DFT results

Hf2Si2O5N2 glass, reaction Si-O + H2 → Si-H + H-O of one molecule with one Si-O bond, at one 1.59 Å bond picked as typical, with the attacked Si bonded to 2 O and 2 N, and the leaving O to 1 Si and 1 Hf at an angle of 171° to the bond, in the product; r²SCAN+rVV10 (remark: a learned potential made the glass; the attacked bond doesn't fully break); attacked-Si Bader charge: 3.07 e; atoms-in-molecules (AIM) net charge of the leaving oxygen: -1.43 e; net Bader charge on the reacting molecule's attacking H: -0.67 e; partial charge (Bader) on the transferred H: 0.64 e
organosilicate glass (SiCOH) with CH3/Si = 1/3 (Si30C10O55H30 model), reaction Si-O + H2S → Si-SH + H-O of one molecule with one Si-O bond, in the activated complex for reaction at Si in 4-fold O coordination, cleaving a typical 1.6 Å bond to O that links 2 Si at an angle of 145°; r²SCAN+rVV10 (remark: the glass is a bond-switching model); attacked-Si Bader charge: 3.17 e; atoms-in-molecules (AIM) net charge of the leaving oxygen: -1.51 e; Bader charge of the molecule-derived S: -0.49 e; partial charge (Bader) on the transferred H: 0.53 e